Simulation summary

An O atom (bonded to 2 In, 1 Ga and 1 Zn at 1.90 to 2.23 Å) in amorphous phase of InGaZnO₄ (3 K/ps quench) (no defects, quench #3) was studied in r2SCAN (remark: such values missed their lab check; a learned potential made the glass), where its C_Q (e²qQ/h) of ¹⁷O equals -2.85 MHz and its η_Q equals 0.78.